Task: estimate the DFT (PBEsol) result for GaScN₂ (P3m1) (cell parameters taken from GaAlN₂).
Answer: mean distance to the nearest neighbour 1.888 Å and mean distance from the Sc site to its 4 nearest neighbours 1.962 Å

Task: estimate the DFT (PBE) result for indium borate (P2₁/m) (cell parameters taken from LaBO₃).
Answer: mean distance to the nearest neighbour 1.543 Å and mean distance from the In site to its 12 nearest neighbours 2.794 Å

Q: What does DFT (PBEsol) give for Zn6S2Se3Te (P3m1) (+1.5% shear strain between [0001] and [1-100])?
A: The mean distance to the nearest neighbour is 2.393 Å, the shortest distance from Zn to its first shell of neighbours is 2.303 Å and the longest distance from Zn to its first shell of neighbours is 2.616 Å.

Task: estimate the rev-vdW-DF2 result for SrSnS₃ (R3m) (cell parameters taken from SrGeS₃).
Answer: mean distance to the nearest neighbour 2.701 Å and mean distance from the Sn site to its 6 nearest neighbours 2.691 Å

Q: What does DFT (PBEsol) give for tetragonal perovskite lead titanate (uniaxial ε_[001] = +3%, ε_⊥ = 0)?
A: The mean distance to the nearest neighbour is 1.987 Å, the shortest distance from O to its first shell of neighbours is 1.750 Å and the longest distance from O to its first shell of neighbours is 1.977 Å.

Task: estimate the DFT (PBEsol) result for Au₂In₃Sn (R3m) (uniaxial ε_[11̄00] = +1.5%, ε_⊥ = 0).
Answer: mean distance to the nearest neighbour 2.842 Å, shortest distance from In to its first shell of neighbours 2.827 Å and longest distance from In to its first shell of neighbours 2.894 Å

Q: What does DFT (PBEsol) give for yttrium scandate (R3̄c) (cell parameters taken from YLuO₃)?
A: The mean distance to the nearest neighbour is 2.173 Å and the mean distance from the Sc site to its 6 nearest neighbours is 2.162 Å.

Q: What does DFT (PBE) give for a freestanding sheet of InGaSSe (uniaxially strained by -1% along a shortest lattice vector)?
A: The mean distance to the nearest neighbour is 2.524 Å, the height between the outermost atoms is 5.060 Å, the shortest distance from Ga to its first shell of neighbours is 2.429 Å, the longest distance from Ga to its first shell of neighbours is 2.643 Å and the transverse strain in the plane is 0.260 %.

Task: estimate the DFT (PBE) result for Pb6S3SeTe2 (C2/m) (+1% biaxial strain in the (100) plane, other dimensions held).
Answer: mean distance to the nearest neighbour 3.071 Å, shortest distance from Se to its first shell of neighbours 3.150 Å and longest distance from Se to its first shell of neighbours 3.154 Å

Task: estimate the DFT (PBEsol) result for Bi₄PO₄I (C2/m) (+2% biaxial strain parallel to (010), zero out-of-plane strain).
Answer: mean distance to the nearest neighbour 2.417 Å, shortest distance from Bi to its first shell of neighbours 2.205 Å and longest distance from Bi to its first shell of neighbours 2.451 Å

Task: estimate the r2SCAN meta-GGA result for In₃Al₃N₄P₂ (P3m1) (cell parameters taken from In₃Al₃N₄As₂).
Answer: mean distance to the nearest neighbour 2.116 Å and mean distance from the P site to its 4 nearest neighbours 2.349 Å

Q: What does DFT (PBEsol) give for In₂Ga₃AlAs₆ (P3m1) (+1% biaxial strain parallel to (0001), zero out-of-plane strain)?
A: The mean distance to the nearest neighbour is 2.492 Å, the shortest distance from As to its first shell of neighbours is 2.454 Å and the longest distance from As to its first shell of neighbours is 2.638 Å.